Simulation summary

1. amorphous Si3N4 with 4.3 NH2 and 4.3 NH per nm², reaction N-H* + HfCl4 → N-HfCl3* + HCl at a full inhibitor layer of CF3COOH (bound by CF3COOH + NH2* → C2O2F3* + NH3; 3.4 per nm²), less one molecule per cell,, 1.16 nm² cell: r2SCAN+rVV10 (remark: one patch of a glass that a learned potential made; the slab has a lower form) q_Bader of the reacting N atom at the transition state -1.70 e, q_Bader of the reacting H atom at the transition state 0.43 e, q_Bader of the reacting Hf atom at the transition state 2.52 e, q_Bader of the reacting Cl atom at the transition state -0.59 e